{"formula": "the gas-phase reaction HfCl3(NEt2) → HfCl3(NHEt) + C2H4", "xc": "transition-state theory on ωB97M(2)//PBE0-D3(BJ)", "remark": "not checked against measurements", "log10 of the high-pressure-limit rate constant in s⁻¹ at 200 °C": -23.1, "log10 of the high-pressure-limit rate constant in s⁻¹ at 300 °C": -16.7, "log10 of the high-pressure-limit rate constant in s⁻¹ at 400 °C": -12.2}
{"formula": "the gas-phase reaction Ti(nPr)(NMe2)3 → TiH(NMe2)3 + propene", "xc": "transition-state theory on r²SCAN-D4//PBE0-D3(BJ)", "remark": "not checked against measurements", "log10 of the high-pressure-limit rate constant in s⁻¹ at 200 °C": -2.9, "log10 of the high-pressure-limit rate constant in s⁻¹ at 300 °C": -0.1, "log10 of the high-pressure-limit rate constant in s⁻¹ at 400 °C": 1.9}
{"formula": "the gas-phase reaction GaMe2(NHEt) → GaMe2(NH2) + C2H4", "xc": "transition-state theory on CCSD(T)//PBE0-D3(BJ)", "remark": "not checked against measurements; a lower saddle may have been missed", "log10 of the high-pressure-limit rate constant in s⁻¹ at 200 °C": -18.9, "log10 of the high-pressure-limit rate constant in s⁻¹ at 300 °C": -13.3, "log10 of the high-pressure-limit rate constant in s⁻¹ at 400 °C": -9.2}
{"formula": "the gas-phase reaction NbEt5 → NbHEt4 + C2H4", "xc": "transition-state theory on ωB97M(2)//ωB97M-V", "remark": "not checked against measurements; the saddle lies below the separated products", "log10 of the high-pressure-limit rate constant in s⁻¹ at 200 °C": 1.0, "log10 of the high-pressure-limit rate constant in s⁻¹ at 300 °C": 3.0, "log10 of the high-pressure-limit rate constant in s⁻¹ at 400 °C": 4.4}